DFT results

| formula | space group | system | functional | remark | result |
|---|---|---|---|---|---|
| Sc2BAlN4 | P3m1, No. 156 | - | r²SCAN | - | crystal density 3.366 g/cm3; avg. NN distance r_NN 1.835 Å; lattice parameter a 3.213 Å; cell parameter along the c axis 10.14 Å; average distance from the B site to its 4 nearest neighbors 1.804 Å |
| Na2ThAs2 | P-3m1, No. 164 | -1.2% biaxial strain in the (11-20) plane | LC-ωPBE | - | lowest zone-center optical phonon frequency (negative if imaginary) 106.1 cm⁻¹ |
| CdBe3Te4 | Pmm2, No. 25 | - | LDA | doubtful: it includes the strain energy of another functional's geometry | formation enthalpy -0.30 eV atom⁻¹ |
| Ir2InCd | P4/mmm, No. 123 | - | MACE-MPA-0 (machine-learned potential) | - | arithmetic mean of the Voigt and Reuss shear moduli 53.34 GPa; aggregate Young's modulus Y (VRH) 144.7 GPa; second-order elastic constant C11 201.3 GPa; second-order elastic constant C12 151.4 GPa; second-order elastic constant C13 155.6 GPa; second-order elastic constant C33 182.4 GPa |
| W2CrSe4Te2 | P3m1, No. 156 | -3.6% uniaxial strain along [0001], other dimensions held | r2SCAN+rVV10 | not the ground state; doubtful | avg. NN distance r_NN 2.553 Å; shortest Se–X distance (X in the first shell) 2.536 Å; distance from Se to its farthest first-shell neighbor 2.537 Å |
| Ca4La3YZn4 | Cm | - | HISS+SOC | - | DOS near E_F (about ±0.4 eV) 0.793 states/eV per atom; mixing energy relative to CaLaZn and CaYZn in the I4mm structure 6.417 meV atom⁻¹ |
| CdBe6S7 | R3m, No. 160 | - | HSE | - | formation enthalpy -1.06 eV atom⁻¹ |
| calcium pyrovanadate (Ca2V2O7) | C2/m, No. 12 | - | GGA-PBEsol | doubtful | harmonic mean of the directional hole effective masses 3.831 m₀ |